First-principles data

We ran TM on Ge3SiC (No. 8) and found that its density of states within about 0.4 eV of the Fermi energy is 0.063 states/eV per atom.